Q: What does LDA give for Rh2CoAl3 (space group P4/mmm)?
A: The heat of formation is -0.96 eV atom⁻¹.

Task: estimate the HSE06 result for ferroelectric lithium niobate ((11-20) in-plane biaxial strain of +1%).
Answer: lowest zone-centre optic mode frequency (negative when imaginary) 151.5 1/cm

Task: estimate the RS-DDH result for potassium hexafluorobromate (KBrF6) (space group R-3, no. 148).
Answer: computed band gap 7.04 eV

Task: estimate the optB88-vdW result for YInS3 (space group Pnma, no. 62) (remark: doubtful: it includes the strain energy of another functional's geometry).
Answer: heat of formation -1.48 eV atom⁻¹

Task: estimate the mTASK result for LaNbS4 (space group C2/c, no. 15).
Answer: conduction-band effective mass 0.50 m_e

Task: estimate the PBEsol result for LaFeGe (space group I4_1md, no. 109) (remark: not the ground state).
Answer: average volume per atom 20.8 Å³ per atom

Task: estimate the PET-MAD-S 1.6 (machine-learned potential) result for ZrRhSb (space group F-43m, no. 216) ((110) in-plane biaxial strain of +1%).
Answer: average volume per atom 21.0 Å³ per atom

Q: What does DD-r2SCANH give for lithium niobate-type magnesium titanate (uniaxial strain ε = -1.5% along [0001])?
A: The computed band gap is 5.61 eV.
In experiments on unstrained MgTiO3 (R-3), the band gap is 3.7 eV (298 K).

Q: What does r2SCAN give for ordered CdS0.8Te0.2 (space group I-4, no. 82)?
A: The calculated density is 5.011 g/cm³, the average nearest-neighbor distance ⟨dNN⟩ is 2.575 angstrom, the a is 9.493 angstrom, the c-axis length is 6.015 angstrom and the Cd-site bond length averaged over the 4 nearest neighbours is 2.606 angstrom.

Task: estimate the PBEsol result for SrMgAgSn2 (space group I-4m2, no. 119).
Answer: C33 96.22 GPa, C44 25.77 GPa, isotropically averaged Drude plasma energy 4.165 eV, in-plane Drude plasma frequency 4.464 eV, Drude plasma frequency for light polarized along c 3.491 eV and orientation-averaged ρλ product 25.21 10⁻¹⁶ Ω m²

Q: What does r2SCAN give for Mg2Pb2SnS5 (space group R3m, no. 160)?
A: The heat of formation is -0.97 eV atom⁻¹.

Task: estimate the PBEsol result for LuNi2Si2 (space group I4/mmm, no. 139) (remark: without LO-TO splitting).
Answer: highest-frequency Γ mode without LO–TO splitting 438 1/cm